Calculations on Sb3As5Se12 (Pm) with HSE06+D3 yield an average distance between Sb and its 3 nearest neighbours of 2.684 Å and an average distance between As and its 3 nearest neighbours of 2.504 Å.
With HSE06+D3, we obtain for Bi5Sb3S12 (Pm) an average distance between Sb and its 3 nearest neighbours of 2.577 Å and an average distance between Bi and its 3 nearest neighbours of 2.651 Å.